Calculated properties

Q: What does G0W0@ωB97X-D3(BJ)//ωB97X-D3(BJ) give for gaseous TiH2F (name: fluorodihydridotitanium) (remark: not checked against measurements; an electronic state is unsure)?
A: The binding energy of occupied level 1 (counted from the highest, with levels of like energy grouped) is 9.3 eV, the binding energy of occupied level 2 (counted from the highest, with levels of like energy grouped) is 10.9 eV, the binding energy of occupied level 3 (counted from the highest, with levels of like energy grouped) is 10.9 eV, the binding energy of occupied level 4 (counted from the highest, with levels of like energy grouped) is 11.6 eV, the binding energy of occupied level 5 (counted from the highest, with levels of like energy grouped) is 11.8 eV and the binding energy of occupied level 6 (counted from the highest, with levels of like energy grouped) is 15.3 eV.

Q: What does DFT-HSE06 give for Y on Hf's site next to Y on Hf's site in HfSiO4 (I41/amd) (in its lowest form at each charge) (remark: the supercell may bias an open shell's anisotropy; not checked against measurements)?
A: The change in formation energy at a hydrostatic volume change of -1.5% (charge 0) is 407 meV, the change in formation energy at a hydrostatic volume change of +1.5% (charge 0) is -404 meV, the change in formation energy at -2% biaxial strain in the (001) plane (charge 0) is 802 meV, the change in formation energy at +2% biaxial strain in the (001) plane (charge 0) is -728 meV, the change in formation energy at -1% strain under uniaxial stress along [100] in the most favourable orientation (charge 0) is 136 meV and the change in formation energy at +1% strain under uniaxial stress along [100] in the most favourable orientation (charge 0) is -230 meV.

Task: estimate the r²SCAN+rVV10 result for non-centrosymmetric orthorhombic Pca21 ZrO2 with Se on 3.12% of the anion positions (mechanically free, Zr32O62Se2 cell, lowest of the unconstrained pathways found for reversing the polarization of 32 formula units) (remark: not checked against measurements).
Answer: switching barrier 24.4 meV per formula unit

Q: What does DFT-HSE06 give for In_Hf near the a-HfO2/a-InGa3Zn2O8 interface (interface 2, depth 5.7 Å into a-HfO2, 7 oxygen neighbors) (remark: one site in one model; shallow levels aren't counted; includes a wider rearrangement of the stack)?
A: The stable charge with the Fermi level at the VBM of amorphous InGa3Zn2O8 is 1 e and the stable charge with the Fermi level at the CBM of amorphous InGa3Zn2O8 is -1 e.

Q: What does LDA on r²SCAN+rVV10 geometries give for a free-standing (001) film of 6 cation layers cut from polar orthorhombic (Pca21) Hf0.5Zr0.5O2 (polar axis c, Hf and Zr in alternate planes, with 1 × (O replaced by N on the positive face and H⁺ added on the negative face) per 26 Å² cell) (remark: not checked against measurements; sensitive to the arrangement of H)?
A: The vacuum level at the polarization's positive face minus that at its negative face is 1.29 eV.

Q: What does DFT-r2SCAN give for a Zn atom (bonded to 5 O at 1.95 to 2.46 Å) in amorphous oxide with a metal composition of In:Ga:Zn = 2:1:2 (sample 7, generated by quenching, no defect introduced) (remark: such values missed their lab check; a learned potential made the glass)?
A: The quadrupole coupling C_Q of ⁶⁷Zn is 22.3 MHz and the field-gradient asymmetry η is 0.28.

Task: estimate the DFT-HSE06 result for the O_N defect in orthorhombic Si2N2O (Cmc2_1, #36) (spin magnetic moments of 1 and 0 μB in charge states 0 and -1, respectively, metastable in charge state -1) (remark: one charge is never the lowest (negative U); such barriers missed their lab check, and real ones can be far lower).
Answer: classical capture barrier from the configuration-coordinate curves (electron capture at charge 0) 0.08 eV, Marcus capture barrier (electron capture at charge 0) 0.07 eV, classical capture barrier from the configuration-coordinate curves (hole capture at charge -1) 2.13 eV and Marcus capture barrier (hole capture at charge -1) 1.49 eV

Task: estimate the r²SCAN+rVV10 result for polar orthorhombic (Pca21) HfO2 with Sc on 9.38% of the cation sites and V on 9.38% of the cation sites (stress-free, one quasi-random Hf26Sc3V3O64 cell, uniform polarization reversal with oxygen crossing the cation planes, through Pbcm) (remark: not checked against measurements).
Answer: switching barrier 125.6 meV per formula unit, energy of the reversed state relative to the start, with the dopants left in place 0.7 meV per formula unit and spontaneous polarization (half the charge switched along c) 77.0 μC/cm²

Task: estimate the DFT-r2SCAN result for an H-treated OSi2≡Si dangling bond near the interface of the Hf0.5Zr0.5O2/SiO2 bilayer on Si(001) (in the silicon layer, 0.5 Å away from interface 4 with SiO2, bottom (001) face) (remark: one site in one model; this method missed its lab check).
Answer: Si-H bond length (charge state 0) 1.488 Å, harmonic Si-H stretch wavenumber (charge state 0) 2179 cm-1, anharmonic Si-H stretch wavenumber (charge state 0) 2108 cm-1, harmonic Si-D stretch wavenumber (charge state 0) 1568 cm-1 and anharmonic Si-D stretch wavenumber (charge state 0) 1531 cm-1

Task: estimate the rev-vdW-DF2 result for the Al(acac)(CH3)2* → Al(acac)(CH3)* + CH3* step on molybdenum (111) (acac: acetylacetonate) (remark: this method missed its lab check).
Answer: activation barrier from the adsorbed reactant 0.67 eV and energy of the transition state relative to the gas-phase reactant -2.76 eV

Task: estimate the HISS result for an O vacancy in amorphous In-Ga oxide (In:Ga = 1:1) (180-atom sample no. 4, Fermi level at the conduction band minimum, against ½O2) (remark: a learned potential made the glass; not checked against measurements).
Answer: formation energy at the most stable site (charge +2) 2.78 eV

Task: estimate the DD-PBE0 on HSE06 geometries result for a Si_Al-Mg_Al pair in wurtzite AlN (P6_3mc, #186) (q = +1, S = 1/2, approximately C1 symmetry).
Answer: net spin on all the Al atoms -0.01 electrons, net spin on all the Mg atoms 0.02 electrons, net spin on all the N atoms 0.98 electrons and net spin on all the Si atoms 0.00 electrons

Q: What does DFT-r2SCAN give for an In atom (bonded to 5 O; 3.89 Å from the defect) at an O vacancy holding one H (charge +1; as H on metal; the missing O was bonded to 1 In and 2 Ga; nearest metals Ga at 2.0 Å, In at 2.1 Å, Ga at 2.2 Å, Ga at 3.1 Å and In at 3.6 Å) in amorphous oxide with a metal composition of In:Ga:Zn = 1:4:1 (remark: such values missed their lab check, which had only other elements; a learned potential made the glass)?
A: The quadrupole coupling C_Q of ¹¹⁵In is -191 MHz and the field-gradient asymmetry η is 0.62.

Q: What does DFT-r2SCAN give for Cl at a vacancy of Nb near Nb on Al's site in cubic Nb3Al (Pm-3n, #223) (remark: the lattice has imaginary phonons in one or more functionals; may depend on the cell's size)?
A: The relaxation volume (216-site supercell) is 5.8 Å³, the distance from the defect atom to the nearest Nb atom is 2.54 Å and the Bader charge of the Cl defect atom is -0.97 e.

Q: What does harmonic transition-state theory on rev-vdW-DF2 give for the reaction Al(CH3)(Cp)* → Al(CH3)* + (Cp)* on Al/Ir-terminated IrAl(110) (remark: this method missed its lab check on barriers; an adsorbate's ring lies on the surface, and has nearly left its metal)?
A: The log10 of the forward rate constant in s⁻¹ (200 °C) is 8.9, the log10 of the forward rate constant in s⁻¹ (300 °C) is 9.7 and the log10 of the forward rate constant in s⁻¹ (400 °C) is 10.3.

Task: estimate the PBEsol ΔSCF on r²SCAN+rVV10 geometries result for an Al atom (bonded to 3 Cl, and to 2 O of the surface) of intact adsorbed AlCl3 on bare monoclinic HfO2(001) (coverage 0.95 per nm²) (remark: its lab check passed, but had no case like this; the surface is metastable, as it has a lower form; its calibration, in a metal, may not carry over; at best metastable, as a reacted form is lower).
Answer: core-level Al 2p3/2 binding energy (from the vacuum level of the adsorbate-free surface, calibrated to one measured line) 79.57 eV

Q: What does DFT-HSE06 give for near-interfacial V_O defect with one H atom added, a-SiO2 on a-InGaZnO4, model #2 (3.2 Å from interface 1 on the amorphous InGaZnO4 side) (remark: one site in one model; the defect moves or rebonds away from this site; an unsure charge correction; a lower structure may be missing; the passivant doesn't stay bonded at the defect; includes a wider rearrangement of the stack; not checked against measurements)?
A: The passivation reaction energy (negative if exothermic) exchanging atoms with H2 molecules (Fermi level at mid-gap of amorphous InGaZnO4) is -1.60 eV.

Task: estimate the transition-state theory with Eckart tunneling on ωB97M-V//ωB97X-D3(BJ) result for the gas-phase conversion of SiF2(NH2)2 to SiF(NH2)3 via protonolysis by NH3 with release of HF (remark: this method missed its lab check on rates).
Answer: log10 of the rate constant in cm³ molecule⁻¹ s⁻¹ (100 °C, high-pressure limit) -25.8, log10 of the rate constant in cm³ molecule⁻¹ s⁻¹ (200 °C, high-pressure limit) -23.4, log10 of the rate constant in cm³ molecule⁻¹ s⁻¹ (300 °C, high-pressure limit) -21.8 and log10 of the rate constant in cm³ molecule⁻¹ s⁻¹ (400 °C, high-pressure limit) -20.6

Task: estimate the r²SCAN+rVV10 result for a C atom (bonded to 3 H and N; the lower in binding energy of 2 such) of intact adsorbed SiMe3(NMe2) on bare 4H-SiC(11-20) (coverage 0.93 per nm²) (remark: at best metastable, as a reacted form is lower).
Answer: bond length C-H 1.09 Å, bond length C-N 1.50 Å and height above the adsorbate-free surface's top heavy atom 2.3 Å

Q: What does ωB97M-V//ωB97X-D3(BJ) give for the gas-phase ligand-exchange reaction Rh(CH2CHCH2)(CO)2 + SiCl(CH3)3 → RhCl(CO)2 + Si(CH2CHCH2)(CH3)3?
A: The Eckart tunneling factor at the highest transition state (100 °C) is 1, the Eckart tunneling factor at the highest transition state (200 °C) is 1, the Eckart tunneling factor at the highest transition state (300 °C) is 1 and the Eckart tunneling factor at the highest transition state (400 °C) is 1.

Q: What does DFT-r2SCAN give for one impact of a neutral 5 eV O atom on restructured form of amorphous SiO2 with F (impacting along the normal, with in-plane distances of 0.56 Å from F (1.4 Å below the surface top) and 0.92 Å from Si (2.3 Å below the surface top), at 0 K) (remark: not checked against measurements; one trajectory, not a mean; a learned potential made the glass)?
A: The lasting energy change (of the relaxed slab holding the O and whatever left it, at rest, over the untouched slab and the free projectile) is -0.23 eV.

Q: What does rev-vdW-DF2 give for Co(acac)3 adsorbed on Co/Si-terminated CoSi(100) precovered with 5.1 Cl per nm² (1.56 nm² cell, acac: acetylacetonate)?
A: The net Bader charge on the adsorbate is 0.19 e, the work function change on adsorption is -0.70 eV and the highest harmonic wavenumber of the adsorbate is 3117 cm-1.

Task: estimate the DFT-r2SCAN result for an O atom (bonded to 2 Ga and 1 Zn; 3.38 Å from the defect) at interstitial H (charge -1; as a hydroxyl; nearest metals Ga at 2.5 Å, Ga at 2.5 Å, Ga at 2.6 Å, Ga at 3.0 Å and Ga at 3.1 Å) in a-Ga-Zn-O (cation ratio Ga:Zn = 2:1) (remark: not checked against measurements; a learned potential made the glass; metals trap two of the electrons; includes a lasting rearrangement of the glass; without the cell's charged background, about 0.2 eV higher per unit of positive charge; with the core hole its sign may differ).
Answer: initial-state O 1s binding-energy shift (relative to its element's mean in the defect-free film) -0.19 eV and initial-state O 1s binding-energy shift (relative to the same atom without the defect) -0.55 eV

Q: What does HSE06 on r²SCAN geometries give for an O atom (bonded to 1 Ga and 3 Zn; 3.82 Å from the defect) at an O vacancy (charge +2; the missing O was bonded to 1 Ga and 3 Zn; nearest metals Zn at 2.1 Å, Zn at 2.3 Å, Zn at 2.5 Å, Ga at 3.1 Å and Zn at 3.3 Å) in a-Ga-Zn-O (cation ratio Ga:Zn = 1:2) (remark: such values missed their lab check; a learned potential made the glass; includes a lasting rearrangement of the glass)?
A: The quadrupole coupling C_Q of ¹⁷O is 1.48 MHz.